{"formula": "Nb3MoN4", "sg": "P-6m2", "case": "neutral N vacancy (next to 6 Nb), 32-atom cell", "xc": "r²SCAN", "mean outward relaxation of the nearest neighbours around the defect [Å]": -0.018, "maximum displacement of a host atom from its unrelaxed position [Å]": 0.042}
{"formula": "(100)-oriented FeScSi surface", "sg": "P4/nmm, #129", "case": "7.8-Å-thick slab", "xc": "HSE06", "average DOS within approximately ±0.2 eV of the Fermi level [states/eV per atom]": 0.319, "spin polarisation near the Fermi level [%]": 3.87, "max. atomic spin moment ms [μ_B]": 2.359}
{"formula": "Zr3Pd3PtAs4", "sg": "Cm", "xc": "r²SCAN", "hole eff. mass (directional harmonic avg.) [m0]": 0.380, "mixing enthalpy with respect to I-42m Zr3Pt4As4 and I-42m Zr3Pd4As4 [meV per atom]": 0.049}
{"formula": "BaIrO4", "sg": "C2/c", "xc": "optPBE-vdW", "formation enthalpy [eV/atom]": -1.6}
{"formula": "CuCo4Nb", "sg": "F-43m, #216", "case": "Zn(Co) defect, substitution level 1/16", "xc": "r²SCAN", "average DOS within approximately ±0.4 eV of the Fermi level [states/eV per atom]": 0.869, "spin polarisation near the Fermi level [%]": -41.60, "max. atomic spin moment ms [μ_B]": 1.727}
{"formula": "(110)-oriented Al2AgNi surface", "sg": "P4/mmm, #123", "case": "6.1-Å-thick slab", "xc": "HSE06", "WF [eV]": 4.6}
{"formula": "TlK2AsCl6", "sg": "R3, #146", "case": "Tl(i)[0] defect, 30-atom supercell", "xc": "HSE06", "total magnetic moment per cell [μ_B]": 1, "max. atomic spin moment ms [μ_B]": 0.407}
{"formula": "Sr2Li4AsPH2", "sg": "Amm2, #38", "xc": "r²SCAN", "formation enthalpy [eV/atom]": -0.9}
{"formula": "La2Ca3", "sg": "R-3m, #166", "case": "V(Ca)[0] defect (next to 9 Ca and 3 La), 35-atom supercell", "xc": "r²SCAN", "mean outward relaxation of the nearest neighbours around the defect [Å]": -0.015, "maximum displacement of a host atom from its unrelaxed position [Å]": 0.057}
{"formula": "Sn2W2TeS7", "sg": "P1, #1", "xc": "HSEsol", "computed energy band gap [eV]": 0.0}
{"formula": "Sc2CaO4", "sg": "I4_1/amd, #141", "case": "Se(O) defect, substitution level 1/16", "xc": "HSE06", "a [Å]": 6.490, "length of lattice vector c [Å]": 9.191, "mean dopant-site bond length (CN = 4) [Å]": 2.638, "ΔV/V (per-atom volumes) [%]": 3.301}
{"formula": "(110)-oriented CaSiN2 surface", "sg": "I-42d, #122", "case": "7.4-Å-thick slab", "xc": "r²SCAN", "electron affinity χ [eV]": 1.5}
{"formula": "Sn3AuTe4", "sg": "R3m, #160", "xc": "HSE06", "average DOS within approximately ±0.4 eV of the Fermi level [states/eV per atom]": 0.330}
{"formula": "Ta3NbMoS10", "sg": "Cm", "xc": "HSE06+D3(BJ)", "remark": "doubtful: the average over energy may be far from the value at the Fermi level itself, and can even change the other way", "average DOS within approximately ±0.4 eV of the Fermi level [states/eV per atom]": 0.438}
{"formula": "cubic V2HfO7", "sg": "Pa-3, #205", "case": "Re(V) defect, substitution level 1/8", "xc": "PBEsol", "remark": "doubtful: the moment doesn't fit the electron count, so bands are partly filled on this k-mesh", "total magnetic moment per cell [μ_B]": 1.812, "max. atomic spin moment ms [μ_B]": 0.453}
{"formula": "VZrO4", "sg": "P2/c, #13", "case": "Zr(V)[0] defect, 24-atom supercell", "xc": "HSE06", "remark": "doubtful", "computed width of the largest electronic gap close to EF [eV]": 2.554}
{"formula": "Rh5Ni4", "sg": "I4/mmm", "case": "(001) surface, 7.3 Å film", "xc": "r²SCAN", "remark": "doubtful", "magnetic moment [μ_B/atom]": 1.0}
{"formula": "Zr2WSi2", "sg": "P4/mbm", "case": "(100) surface, 6.7 Å film", "xc": "r²SCAN+SOC", "average DOS within approximately ±0.2 eV of the Fermi level [states/eV per atom]": 0.836}
{"formula": "Pd3FeTi4", "sg": "P4/mmm, #123", "xc": "PBEsol", "formation enthalpy [eV/atom]": -0.5}
{"formula": "(11-20)-oriented NbTa6 surface", "sg": "R-3, #148", "case": "12.3-Å-thick slab", "xc": "r²SCAN+SOC", "remark": "doubtful: it includes the strain energy of another functional's geometry", "surface energy σ [J m-2]": 2.9}
{"formula": "GaAlAs2", "sg": "P-3m1", "xc": "LDA", "remark": "doubtful: it includes the strain energy of another functional's geometry", "formation enthalpy [eV/atom]": -0.1}
{"formula": "Al3MgBa2Ge4", "sg": "P-4m2, #115", "case": "V(Ge)[0] defect (site 3 of 3), relative to the pure elements, supercell of 30 atoms", "xc": "MS-PBEl", "remark": "doubtful: it includes the strain energy of another functional's geometry", "defect formation enthalpy ΔHf [eV]": 2.0}
{"formula": "Zr2SrBaO6", "sg": "Imm2, #44", "xc": "rigid-ion Morse (force field)", "highest phonon frequency at q = 0 for the cell used in the calculation [cm^-1]": 944.2}
{"formula": "(100)-oriented In2CuPSe2 surface", "sg": "I-4m2, #119", "case": "8.2-Å-thick slab", "xc": "HSE06", "computed energy band gap [eV]": 0.9}